Simulation summary

Calculations on trigonal HfS6Sn3Te2 in No. 156 with rev-vdW-DF2 yield a near-Fermi-level density of states (DOS, window half-width ≈ 0.4 eV) of 0.248 states/eV per atom. Calculations on InGaSe2 in Fd-3m with LDA yield a near-Fermi-level density of states (DOS, window half-width ≈ 0.4 eV) of 0.323 states/eV per atom. Calculations on monoclinic S5Se3Sn3W in No. 8 with mBEEF yield a near-Fermi-level density of states (DOS, window half-width ≈ 0.4 eV) of 0.393 states/eV per atom. With vdW-DF-C09, we obtain for tetragonal Hf3NiRu2 in No. 139 (I4/mmm-type order, 67% pairs of dissimilar atoms) a near-Fermi-level density of states (DOS, window half-width ≈ 0.4 eV) of 0.654 states/eV per atom. Calculations on orthorhombic Al3AsSb2 in No. 63 (+2.4% [001] uniaxial strain) with HSE06 yield a near-Fermi-level density of states (DOS, window half-width ≈ 0.4 eV) of 0.278 states/eV per atom. Calculations on orthorhombic Cu2O3Sr in No. 59 with v2-sregTM yield a near-Fermi-level density of states (DOS, window half-width ≈ 0.4 eV) of 0.301 states/eV per atom. With r2SCAN, we obtain for tetragonal Hf3NbO8 in No. 115 a near-Fermi-level density of states (DOS, window half-width ≈ 0.4 eV) of 0.293 states/eV per atom. Calculations on Ca3Zn2Ga in P-3m1 (-0.5% biaxial strain in the (10-10) plane) with r2SCAN yield a near-Fermi-level density of states (DOS, window half-width ≈ 0.4 eV) of 0.532 states/eV per atom, a strain energy of 0.452 meV atom⁻¹ and a half-trace of the in-plane stress tensor (compression negative) of -0.423 GPa. Calculations on trigonal Mo2Se8TaV in No. 156 (+1.5% [11-20] uniaxial strain) with r2SCAN+rVV10 yield a near-Fermi-level density of states (DOS, window half-width ≈ 0.4 eV) of 0.200 states/eV per atom, a near-EF spin polarization of -7.33 %, a highest spin magnetic moment among all atomic sites of 1.154 μ_B, a strain energy of 2.176 meV atom⁻¹ and a σ (uniaxial, tension positive) of 2.161 GPa. With revTPSS, we obtain for NbSi7C8 in P3m1 a near-Fermi-level density of states (DOS, window half-width ≈ 0.4 eV) of 0.133 states/eV per atom. With r2SCAN+D3(BJ), we obtain for HfTi2Se6 in P-31c a near-Fermi-level density of states (DOS, window half-width ≈ 0.4 eV) of 0.236 states/eV per atom and an energy per atom referenced to the P-31m-ordered phase with 67% unlike pairs of -0.315 meV atom⁻¹. Calculations on Y2FeC in Immm (spins alternating (110) planes) with r2SCAN yield a near-Fermi-level density of states (DOS, window half-width ≈ 0.4 eV) of 0.544 states/eV per atom, a highest spin magnetic moment among all atomic sites of 2.257 μ_B and a relative energy vs. the run started from ferromagnetic order of -137.9 meV per Fe atom. Calculations on tetragonal AlIrTaTc in No. 131 with r2SCAN yield a near-Fermi-level density of states (DOS, window half-width ≈ 0.4 eV) of 0.131 states/eV per atom and an energy relative to the F-43m ordering of 64.95 meV atom⁻¹. Calculations on HfCo4Ge6 in I-42m (-0.5% uniaxial strain along [110]) with PBEsol yield a near-Fermi-level density of states (DOS, window half-width ≈ 0.4 eV) of 0.525 states/eV per atom, a strain energy of 0.125 meV atom⁻¹ and a σ (uniaxial, tension positive) of -0.478 GPa. Calculations on rhombohedral InMn2Pd4Sn in No. 166 (AFM, alternating (0001) planes) with BEEF-vdW yield a near-Fermi-level density of states (DOS, window half-width ≈ 0.4 eV) of 0.466 states/eV per atom, a highest spin magnetic moment among all atomic sites of 4.057 μ_B and a total energy relative to the ferromagnetically initialized calculation of 8.53 meV per Mn atom. With PBEsol, we obtain for orthorhombic ordered TaPtGe0.5Si0.5 in No. 26 a near-Fermi-level density of states (DOS, window half-width ≈ 0.4 eV) of 0.529 states/eV per atom. Calculations on Zr3Ti2Si3 in Cmcm (-1% biaxial strain in the (100) plane) with r2SCAN yield a near-Fermi-level density of states (DOS, window half-width ≈ 0.4 eV) of 0.744 states/eV per atom. Calculations on tetragonal CuIrO4 in No. 109 with SCAN+rVV10 yield a near-Fermi-level density of states (DOS, window half-width ≈ 0.4 eV) of 0.548 states/eV per atom. Calculations on TiMo3Se2Te6 in P3m1 with r2SCAN yield a near-Fermi-level density of states (DOS, window half-width ≈ 0.4 eV) of 0.251 states/eV per atom. Calculations on monoclinic S4Sn3Te4Ti in No. 5 with WC yield a near-Fermi-level density of states (DOS, window half-width ≈ 0.4 eV) of 0.426 states/eV per atom. Calculations on LaIrSi in P213 (at 0.5 GPa) with AM05 yield a near-Fermi-level density of states (DOS, window half-width ≈ 0.4 eV) of 0.407 states/eV per atom. With optPBE-vdW, we obtain for orthorhombic ordered Mg0.75Zn0.125Cd0.125Rh in No. 65 a near-Fermi-level density of states (DOS, window half-width ≈ 0.4 eV) of 0.815 states/eV per atom. Calculations on rhombohedral Al (aluminum) in No. 166 with r2SCAN yield a near-Fermi-level density of states (DOS, window half-width ≈ 0.4 eV) of 0.211 states/eV per atom. Calculations on monoclinic Al2Ba3GaIr3Sr3 in No. 8 (+0.8% [010] uniaxial strain) with HSEsol yield a near-Fermi-level density of states (DOS, window half-width ≈ 0.4 eV) of 0.660 states/eV per atom, a strain energy of 0.297 meV atom⁻¹ and a σ (uniaxial, tension positive) of 0.318 GPa. Calculations on cubic NiRh3Ta12 in No. 202 with PBEsol yield a near-Fermi-level density of states (DOS, window half-width ≈ 0.4 eV) of 0.751 states/eV per atom. With r2SCAN, we obtain for Ti5CrMn6 in Immm (at 2.5 GPa) a near-Fermi-level density of states (DOS, window half-width ≈ 0.4 eV) of 0.926 states/eV per atom. With TPSS, we obtain for trigonal Al2C2NbZr3 in No. 164 (P-3m1-type order, 0% pairs of dissimilar atoms) a near-Fermi-level density of states (DOS, window half-width ≈ 0.4 eV) of 0.411 states/eV per atom. Calculations on trigonal S2Se6Sn3W in No. 156 with r2SCAN+rVV10 yield a near-Fermi-level density of states (DOS, window half-width ≈ 0.4 eV) of 0.187 states/eV per atom. Calculations on Cu4Al in P213 (+3% biaxial strain in the (001) plane) with LAK yield a near-Fermi-level density of states (DOS, window half-width ≈ 0.4 eV) of 0.261 states/eV per atom. Calculations on orthorhombic ordered Sr2Au3Al0.5Ga0.5 in No. 42 with HISS yield a near-Fermi-level density of states (DOS, window half-width ≈ 0.4 eV) of 0.448 states/eV per atom. Calculations on trigonal ordered Ti0.8Zr0.2Se2 in No. 164 with r2SCAN+D3(BJ) yield a near-Fermi-level density of states (DOS, window half-width ≈ 0.4 eV) of 0.279 states/eV per atom. Calculations on triclinic STa6 in No. 2 with MS1 yield a near-Fermi-level density of states (DOS, window half-width ≈ 0.4 eV) of 0.631 states/eV per atom.